At the r2SCAN level, the neutral $\mathrm{Va_{Ir}}$ defect in Sc$_4$IrZn$_3$ (P4/mmm, tetragonal) (32 atoms/cell) shows a density of electronic states g(E) within roughly 0.4 eV on either side of the Fermi level of 0.591 states/eV per atom. At the r2SCAN level, the $\mathrm{W_{Co}}$ defect in alpha′-CoFe (1 out of 16) shows a density of electronic states g(E) within roughly 0.4 eV on either side of the Fermi level of 0.441 states/eV per atom, a spin polarization near the Fermi level of -36.14 %, a cell spin magnetic moment of 74.11 μB and a maximum site-projected spin moment of 3.120 μB. According to r2SCAN, the $\mathrm{Cd_{Al}}$ defect (site 2 of 4) in Al$_4$HfZr$_2$C$_6$ (R3m, rhombohedral) (1 out of 16) has a density of electronic states g(E) within roughly 0.4 eV on either side of the Fermi level of 0.163 states/eV per atom. At the r2SCAN level, the $\mathrm{Hf_{Zr}}$ defect in ScZrAl (I4mm, tetragonal) (1 out of 9) shows a density of electronic states g(E) within roughly 0.4 eV on either side of the Fermi level of 0.755 states/eV per atom. According to HSE06, the neutral $\mathrm{Va_{Sn}}$ defect (next to 3 Ge and 1 Sn) in SnGe (Cm, monoclinic) (36 atoms/cell) (remark: doubtful: a label or description may not fit the structure that was computed) has a density of electronic states g(E) within roughly 0.4 eV on either side of the Fermi level of 0.183 states/eV per atom. According to optB88-vdW, the neutral $\mathrm{In_{Ag}}$ defect in AgIn$_2$ (Fm$\bar{3}$m, cubic) (24 atoms/cell) (remark: doubtful) has a density of electronic states g(E) within roughly 0.4 eV on either side of the Fermi level of 0.404 states/eV per atom. According to v2-sregTM, the neutral $\mathrm{Hf_{Sb}}$ defect in HfTiSb (P4/nmm, tetragonal) (24 atoms/cell) has a density of electronic states g(E) within roughly 0.4 eV on either side of the Fermi level of 0.805 states/eV per atom. At the HSE06 level, Ca$_2$Pd$_4$Ge$_3$Si (C222, orthorhombic) shows a density of electronic states g(E) within roughly 0.4 eV on either side of the Fermi level of 0.356 states/eV per atom. According to BEEF-vdW, Sc$_4$TeSe (P2$_1$/m, monoclinic) has a density of electronic states g(E) within roughly 0.4 eV on either side of the Fermi level of 1.004 states/eV per atom. At the r2SCAN level, IrCo$_2$Al$_3$ (P4/mmm, tetragonal) shows a density of electronic states g(E) within roughly 0.4 eV on either side of the Fermi level of 0.283 states/eV per atom, a spin polarization near the Fermi level of 41.60 % and a maximum site-projected spin moment of 0.349 μB. According to r2SCAN, ZnTaF$_6$ (Immm, orthorhombic) (remark: doubtful: the average over energy may be far from the value at the Fermi level itself, and can even change the other way) has a density of electronic states g(E) within roughly 0.4 eV on either side of the Fermi level of 1.021 states/eV per atom. At the BEEF-vdW level, Sr$_2$CuNi$_3$P$_4$ (P$\bar{4}$m2, tetragonal) shows a density of electronic states g(E) within roughly 0.4 eV on either side of the Fermi level of 0.484 states/eV per atom. According to PBEsol, the $\mathrm{W_{Ti}}$ defect in TiFe$_3$C (Pm$\bar{3}$m, cubic) (1 out of 8) has a density of electronic states g(E) within roughly 0.4 eV on either side of the Fermi level of 0.623 states/eV per atom. At the PBEsol level, the neutral $\mathrm{Va_{Pd}}$ defect (site 3 of 3) in Sr$_4$PtPd$_5$P$_6$ (Immm, orthorhombic) (32 atoms/cell) shows a density of electronic states g(E) within roughly 0.4 eV on either side of the Fermi level of 0.366 states/eV per atom. At the r2SCAN level, Ni$_{17}$Si (P$\bar{6}$m2, hexagonal) (large pair separation) shows a density of electronic states g(E) within roughly 0.4 eV on either side of the Fermi level of 1.300 states/eV per atom, a spin polarization near the Fermi level of -71.56 %, a cell spin magnetic moment of 20.15 μB and a maximum site-projected spin moment of 0.727 μB. According to r2SCAN, the $\mathrm{Si_{Ge}}$ defect in Co$_3$Ga$_2$Ge (Cmmm, orthorhombic) (1 out of 4) has a density of electronic states g(E) within roughly 0.4 eV on either side of the Fermi level of 0.363 states/eV per atom, a spin polarization near the Fermi level of 23.71 %, a cell spin magnetic moment of 7.544 μB and a maximum site-projected spin moment of 0.747 μB. According to PBEsol, the neutral $\mathrm{Va_{N}}$ defect (site 4 of 5) in InGa$_5$N$_5$As (Cm, monoclinic) (36 atoms/cell) has a density of electronic states g(E) within roughly 0.4 eV on either side of the Fermi level of 0.116 states/eV per atom. According to r2SCAN, Sc4Ni6Sn3Ge (Pm) has a density of electronic states g(E) within roughly 0.4 eV on either side of the Fermi level of 0.636 states/eV per atom and an enthalpy of mixing ΔH$_{mix}$ from the R3m end members Sc$_2$Ni$_3$Sn$_2$ and Sc$_2$Ni$_3$Ge$_2$ of 9.024 meV per atom. According to TASK, purple plague (gold dialuminide) (Fm$\bar{3}$m, cubic) (remark: doubtful) has a density of electronic states g(E) within roughly 0.4 eV on either side of the Fermi level of 0.300 states/eV per atom. At the r²SCAN-L level, the $\mathrm{B_{Si}}$ defect (site 6 of 6) in Si$_2$CGe (Pmm2, orthorhombic) (1 out of 24) shows a density of electronic states g(E) within roughly 0.4 eV on either side of the Fermi level of 0.108 states/eV per atom. According to PBEsol, HfZr$_2$Ti$_3$Sn$_3$ (Amm2, orthorhombic) has a density of electronic states g(E) within roughly 0.4 eV on either side of the Fermi level of 0.738 states/eV per atom and an enthalpy of mixing ΔH$_{mix}$ from the P$\bar{6}$2m end members ZrTiSn and HfTiSn of 0.142 meV per atom. At the vdW-DF-C09 level, the $\mathrm{Hf_{Ti}}$ defect in Ti$_2$Rh$_4$Ni$_2$B (I4/mmm, tetragonal) (1 out of 8) shows a density of electronic states g(E) within roughly 0.4 eV on either side of the Fermi level of 0.558 states/eV per atom. According to r2SCAN, the $\mathrm{Au_{Pd}}$ defect in Sc$_3$Pd$_2$Al$_3$Si (P31m, trigonal) (1 out of 12) has a density of electronic states g(E) within roughly 0.4 eV on either side of the Fermi level of 0.454 states/eV per atom. According to r2SCAN, Zr$_5$AlPb$_2$ (C2/c, monoclinic) has a density of electronic states g(E) within roughly 0.4 eV on either side of the Fermi level of 0.880 states/eV per atom.